* reaction Ru(Me-amd)(CO)2* → Ru(Me-amd)(CO)* + CO* on Ru(10-15), Me-amd: N,N'-dimethylacetamidinate: rev-vdW-DF2 (remark: this method missed its lab check) activation barrier from the adsorbed reactant 0.08 eV
* the reaction AlHF* → AlF* + H* on Mo(110): RPBE//rev-vdW-DF2 activation barrier from the adsorbed reactant 0.04 eV